InPd2As in #31 was studied in LDA, where its D(E) averaged from about 0.2 eV below to about 0.2 eV above EF equals 0.277 states/eV per atom.